Compound, Case, Method, Remark, Initial-state ΔBE(Ga 1s) vs. the Ga mean in the defect-free film [eV], Initial-state Ga 1s core-level shift (CLS) from the same atom's binding energy in the pristine structure [eV]
amorphous InGaZnO4 with a low mass density of 4.75 g cm⁻³, "Ga atom (bonded to 4 O; 3.96 Å from the defect) at an O vacancy holding one H (charge -1; as H on metal; the missing O was bonded to 1 In and 2 Ga; nearest metals Ga at 1.6 Å, Ga at 1.8 Å, In at 2.3 Å, Zn at 3.2 Å and Zn at 3.2 Å)", r2SCAN, "not checked against measurements; a learned potential made the glass; metals trap two of the electrons, and in HSE06 such forms are almost never as stable as charge +1; without the cell's charged background, about 0.2 eV higher per unit of positive charge; with the core hole its sign may differ", -0.12, 0.01